Within BEEF-vdW, CuSbSn [P4/nmm] (remark: doubtful) is found to have a near-Fermi-level density of states (DOS, window half-width ≈ 0.2 eV) of 0.332 states/eV per atom.
Ti2RhNi [P4/mmm] was studied in DFT-PBEsol, where its near-Fermi-level density of states (DOS, window half-width ≈ 0.2 eV) equals 1.183 states/eV per atom, its ⟨v$_{F}$⟩ equals 2.732 10⁵ m/s, its modulus of rigidity (Hill average) equals 50.03 GPa, its isotropic Young's modulus in the Voigt–Reuss–Hill (VRH) scheme equals 138.2 GPa, its elastic constant C$_{11}$ equals 250.6 GPa and its elastic constant C$_{12}$ equals 157.7 GPa.
MgTiRu$_{2}$ [P4/mmm] (on the lattice of MgVRu2) was studied in rSCAN, where its near-Fermi-level density of states (DOS, window half-width ≈ 0.2 eV) equals 0.867 states/eV per atom and its ⟨v$_{F}$⟩ equals 4.211 10⁵ m/s.
YCuInAl$_{4}$ [P4/mmm] was studied in DFT-HSE06, where its near-Fermi-level density of states (DOS, window half-width ≈ 0.2 eV) equals 0.268 states/eV per atom.
Within optB88-vdW, CaCu4Bi2 [R-3m] is found to have a near-Fermi-level density of states (DOS, window half-width ≈ 0.2 eV) of 0.313 states/eV per atom.
Within rMS-RPBEl, AgSc4Zr [P4/mmm] is found to have a near-Fermi-level density of states (DOS, window half-width ≈ 0.2 eV) of 1.387 states/eV per atom.
Within DFT (LDA), Ni$_{2}$As [Immm] is found to have a near-Fermi-level density of states (DOS, window half-width ≈ 0.2 eV) of 0.487 states/eV per atom and a ⟨v$_{F}$⟩ of 5.301 10⁵ m/s.
Within PBEsol+SOC, AgLaCoAl$_{2}$ [P4/mmm] (on the lattice of MgLaCoAl2) is found to have a near-Fermi-level density of states (DOS, window half-width ≈ 0.2 eV) of 0.686 states/eV per atom and a max. atomic spin moment m$_{s}$ of 0.000 μ_B.